Simulation summary

| compound | system | method | result |
|---|---|---|---|
| second transition state in the aqueous cleavage of the Si-C bond of Si(OH)3-CF3 (a cluster model of a low-k film, as made or after a plasma) by HF2⁻ | 3 further explicit waters, etchant at 1 mol/L, associative path; at this point: Si-C breaks and H transfer | B3LYP-D4/C-PCM | r(Si–C_leaving) 2.860 angstrom; modulus of the imaginary frequency ωi 149 cm⁻¹ |
| transition state of the gas-phase ligand exchange Mo(CH2CHCH2)Cp(CO)2 + SiCl4 → MoCpCl(CO)2 + SiCl3CH2CHCH2 | singlet path | ωB97X-D3(BJ) | d(Si–C) of the forming bond 1.89 angstrom; MBO of the forming Si–C bond 0.98 |
| third transition state in the aqueous oxidation of the Si-C bond of Si(OH)F2-CH2SiH3 (a cluster model of SiC or SiCO) by H2O2 with F⁻ | 3 further explicit waters, etchant at 1 mol/L, its parts already together, multistep oxidation; at this point: C-O forms, Si-C breaks, O-O breaks and H transfer | B3LYP-D4/C-PCM | r(Si–C_leaving) 2.013 angstrom; modulus of the imaginary frequency ωi 539 cm⁻¹ |
| intermediate in the aqueous cleavage of the Si-C bond of Si(OH)2F-CH3 (a cluster model of a low-k organosilicate) by OH⁻ with N(CH3)4⁺ | 3 further explicit waters, etchant at 1 mol/L, its parts already together, associative path; at this point: adduct | B3LYP-D4/C-PCM | r(Si–C_leaving) 1.880 angstrom |
| gas-phase exchange SiH2(CH3)2 + SiH4 = 2 SiH3CH3 | - | ωB97X-D3(BJ) | length of the reacting Si–C bond in the first reactant 1.87 angstrom; Si-C Mayer BO (reacting bond, reactant 1) 1.10; Hirshfeld charge of Si in the first reactant 0.34 e; length of the reacting Si–H bond in the second reactant 1.48 angstrom; BO_Mayer(Si–H) of the reacting bond in reactant 2 0.96; Hirshfeld partial charge on the Si atom of the second reactant 0.29 e |
| vapor-phase ligand metathesis of SiH(CH2CH3)(CH3)2 with Zn(C2H5)2 giving SiH(CH2CH3)2(CH3) and Zn(C2H5)(CH3) | - | ωB97X-D3(BJ) | r_Si–C (new bond in product 1) 1.88 angstrom; MBO(Si–C) for the new bond in the first product 1.07; Hirshfeld partial charge on the Si atom of the first product 0.35 e; distance between the newly bonded Zn and C atoms in the second product 1.94 angstrom; Mayer bond order of the new Zn-C bond in the second product 1.01; Hirshfeld (stockholder) charge on the second product's Zn atom 0.48 e |
| intermediate of the gas-phase ligand exchange Pt(CH3)2(cod) + SiH(CH3)3 → PtH(CH3)(cod) + Si(CH3)4 | singlet, whose only reacting bonds are the old Pt-C and the new Pt-H; cod: 1,5-cyclooctadiene | ωB97X-D3(BJ) | Si–C separation for the bond created by the reaction 3.11 angstrom; silicon-carbon bond order from Mayer analysis for the bond that the reaction forms 0.03 |
| first transition state in the aqueous cleavage of the Si-C bond of Si(OH)2F-CH3 (a cluster model of a low-k organosilicate) by water (helped by NH3) | 3 further explicit waters, etchant at 1 mol/L, associative path; at this point: Si-O forms and H transfer | B3LYP-D4/C-PCM | r(Si–C_leaving) 1.873 angstrom; modulus of the imaginary frequency ωi 732 cm⁻¹; incipient Si–O bond length 1.979 angstrom; angle between the incoming and leaving groups at the reaction center 87 deg |